[r²SCAN+rVV10] Mo0.75W0.25S2/ZrSSe bilayer: interlayer binding energy = 15.86 meV Å⁻², d_int = 3.368 Å, interface dipole (ID) = -0.042 eV
[r²SCAN+rVV10] molybdenum(110)/sodium tantalate (010) interface: metal–substrate distance = 2.35 Å
[r²SCAN with HSE06 band edges] interface between crystalline MoZrN2 and alumina, interfacial oxygen 7 nm⁻² (remark: a learned potential made the glass; doubtful): p-type Schottky barrier = 2.909 eV
[r²SCAN] B0.7Ga0.3O1.5 gate dielectric on monolayer molybdenum disulfide (remark: a learned potential made the glass; this method failed its lab check): density of the dielectric = 2.505 g/cm³, insulator's high-frequency relative permittivity ε∞ = 2.291
[r²SCAN+rVV10 with HSE06 band edges] monoclinic lutetium tantalate (11-1) contacted by tetragonal tantalum tetratelluride (100) (remark: this method failed a lab check: a barrier's change between two metals on one substrate): n-type Schottky barrier = 2.96 eV, p-type Schottky barrier = 2.75 eV
[HSE06 + SOC] InAsP (P content 93.75%)/Cd0.875Mg0.125S0.8125Te0.1875 heterostructure, pseudomorphic on MgSe(110): barrier height for holes going from InAs0.0625P0.9375 to Cd0.875Mg0.125S0.8125Te0.1875 = 0.581 eV, computed band gap of InAs0.0625P0.9375 = 1.226 eV, computed band gap of Cd0.875Mg0.125S0.8125Te0.1875 = 1.791 eV
[r²SCAN+rVV10 with HSE06 band edges] titanium nitride bromide/molybdenum diselenide bilayer (remark: unreliable, as it has next to no gap): barrier height for electrons going from MoSe2 to TiNBr = -1.531 eV
[r²SCAN+rVV10] CuPd(110)/Hf-ended strontium hafnate (101) interface: metal–substrate distance = 2.07 Å
[r²SCAN+rVV10] P63/mcm Ti5Si3(10-10) on I-4 Ni3P(110): ideal work of separation = 4.17 J/m², d_min (film–substrate) = 2.32 Å, contact potential difference = -0.94 eV
[r²SCAN+rVV10] cubic YZn(100) on trigonal InSiTe3(0001): d_min (film–substrate) = 2.90 Å, dipole-induced potential shift at the interface = -1.56 eV
[r²SCAN+rVV10] P63/mmc Zr(0001) on Pa-3 FeS2(100) (remark: this method failed a lab check: work of separation): ideal work of separation = 3.45 J/m²
[r²SCAN] In substituting for Ge at the NiGe(212)/Ge(001) interface, 1.55 x 10^14 cm^-2 (remark: the contact is strongly strained; an idealized interface; this method failed its lab check): segregation energy relative to bulk germanium = -0.87 eV, E_seg (relative to bulk NiGe) = -0.48 eV, solute partitioning energy from germanium into NiGe = -0.39 eV
[HSE06 + SOC] Hg0.375Mg0.625S0.8125Te0.1875/Hg0.125Cd0.875S on InP(001): barrier height for electrons going from Hg0.375Mg0.625S0.8125Te0.1875 to Hg0.125Cd0.875S = -0.300 eV, barrier height for holes going from Hg0.375Mg0.625S0.8125Te0.1875 to Hg0.125Cd0.875S = 0.306 eV, computed band gap of Hg0.375Mg0.625S0.8125Te0.1875 = 1.829 eV, computed band gap of Hg0.125Cd0.875S = 1.835 eV
[r²SCAN] WRh3 on AlP(110): energy per unit interface area = 0.92 J/m²
[r²SCAN+rVV10] molybdenum(110)/beryllium oxide (11−20) interface: metal–substrate distance = 2.25 Å
[r²SCAN+rVV10] L12 VRh3(100) on chalcopyrite copper indium telluride (001): d_min (film–substrate) = 2.59 Å